Calculated properties

At the r2SCAN meta-GGA level, Co substituting for Fe (site 1 of 5) in Fe11Si [C2/m] (1 in 33) shows a density of electronic states g(E) within roughly 0.4 eV on either side of the Fermi level of 0.573 states/eV per atom, a spin polarization near the Fermi level of -38.96 %, a total magnetic moment per cell of 83.39 μB and a largest single-site spin moment (m$_{max}$) of 2.797 μB. At the r2SCAN meta-GGA level, the point defect V$_\text{Ti}^{0}$ in epsilon-Ti$_{2}$N [#136] (24 atoms per supercell) shows a density of electronic states g(E) within roughly 0.4 eV on either side of the Fermi level of 0.557 states/eV per atom. At the BEEF-vdW level, the Ta-Ni-Al compound TaNi$_{2}$Al$_{3}$ [#123] shows a density of electronic states g(E) within roughly 0.4 eV on either side of the Fermi level of 0.418 states/eV per atom. At the r2SCAN meta-GGA level, the point defect Pt$_\text{Co}$ in zirconium tantalum cobalt silicide (ZrTaCoSi$_{2}$) [#119] (1 of 5 replaced) shows a density of electronic states g(E) within roughly 0.4 eV on either side of the Fermi level of 0.592 states/eV per atom, a spin polarization near the Fermi level of 0.75 %, a total magnetic moment per cell of 8.894 μB and a largest single-site spin moment (m$_{max}$) of 1.566 μB. According to HSE06 hybrid DFT, the point defect Pb$_\text{Ir}$ in LaIr$_{2}$B$_{2}$N [#139] (1 of 10 replaced) has a density of electronic states g(E) within roughly 0.4 eV on either side of the Fermi level of 0.232 states/eV per atom. At the rev-vdW-DF2 level, the point defect Pt$_\text{Au}$ in Pd-Au-Cu compound Pd$_{5}$Au$_{2}$Cu [#139] (Pt doping level: 12.5%) shows a density of electronic states g(E) within roughly 0.4 eV on either side of the Fermi level of 1.164 states/eV per atom. According to r2SCAN+SOC, a neutral C interstitial in HfTa2C2 [Immm] (35-atom cell) has a density of electronic states g(E) within roughly 0.4 eV on either side of the Fermi level of 0.299 states/eV per atom. According to DFT (PBEsol), the point defect Ni$_\text{Fe}$ in iron boride (Fe$_{2}$B) [#140] (1 of 16 replaced) has a density of electronic states g(E) within roughly 0.4 eV on either side of the Fermi level of 0.844 states/eV per atom, a spin polarization near the Fermi level of -8.98 %, a total magnetic moment per cell of 25.2 μB and a largest single-site spin moment (m$_{max}$) of 1.881 μB.